Computed values

C9H10N2O [P-1, #2] by r²SCAN+rVV10 => average volume of carbon atoms by Bader partitioning 9.3 Å³, average volume of hydrogen atoms by Bader partitioning 5.9 Å³, average volume of oxygen atoms by Bader partitioning 17.1 Å³, average volume of nitrogen atoms by Bader partitioning 12.7 Å³
BaPdInSn2 [I4mm, #107] by r2SCAN meta-GGA => calculated band-gap energy 0.00 eV